Calculated properties

- TiIrBr6 (C2): hybrid DFT (HSE06) total magnetic moment per atom 0.12 μB/atom
- FeBrCl (P4/nmm): DFT-PBE total magnetic moment per atom 1.33 μB/atom
- Co2NbTa (P4/mmm): WC total magnetic moment per atom 0.82 μB/atom
- gamma-HMnO2, pressurized to 16 GPa: DFT (r2SCAN) total magnetic moment per atom 0.00 μB/atom
- CeCo2GeSi (I4mm): DFT-PBE total magnetic moment per atom 0.07 μB/atom
- Fe3NiO8Ti2 (C2/c): PBE+U total magnetic moment per atom 0.14 μB/atom
- L12 NiPt3 (Pm-3m), -3.6% biaxial strain in the (110) plane: SCAN total magnetic moment per atom 0.00 μB/atom
- Li4RuIrO6 (C2): DFT-PBE total magnetic moment per atom 0.25 μB/atom
- Bi2Fe2Ni2O9 (P2_1/c): PBE+U total magnetic moment per atom 0.00 μB/atom
- SrEuTi2O6 (I-42m): AM05+U total magnetic moment per atom 0.70 μB/atom
- InVCSn (P3m1), at 0.5 GPa: vdW-DF-cx total magnetic moment per atom 0.15 μB/atom
- CoCuFePd (Pmmm), (001) plane strained biaxially by +3%: DFT-PBEsol total magnetic moment per atom 1.25 μB/atom
- MnPdTe2 (P-3m1), -1% strain applied along the [0001] axis: DFT (LDA) total magnetic moment per atom 0.87 μB/atom
- ferric antimonate (FeSbO4) (F222), +2.4% biaxial (100) strain at constant perpendicular cell length: DFT (r2SCAN) total magnetic moment per atom 0.00 μB/atom
- AgCo2Ni2 (R-3m): DFT-PBE total magnetic moment per atom 0.91 μB/atom
- AsBiCaMn (I4/mmm): DFT (r2SCAN) total magnetic moment per atom 0.00 μB/atom
- AgCdF6Fe (P321): PBE+U total magnetic moment per atom 0.56 μB/atom
- CoIr (R-3m), +1.2% strain applied along the [11-20] axis: DFT (LDA) total magnetic moment per atom 0.00 μB/atom
- Fe3Mn2 (Fmmm), +2.4% [010] uniaxial strain, lateral dimensions fixed: DFT-PBEsol total magnetic moment per atom 1.63 μB/atom
- Ca2Ni6P5 (I4/mmm): DFT-PBE total magnetic moment per atom 0.00 μB/atom
- La2FeAlO6 (P4/mmm): WC total magnetic moment per atom 0.23 μB/atom
- B2MnNiP2 (Pm), +2.4% biaxial (010) strain at constant perpendicular cell length: DFT-PBEsol total magnetic moment per atom 0.33 μB/atom
- AuCrTe2 (P-3m1): DFT (r2SCAN) (remark: not the ground state) total magnetic moment per atom 0.81 μB/atom
- WC-type vanadium(IV) carbide: WC total magnetic moment per atom 0.27 μB/atom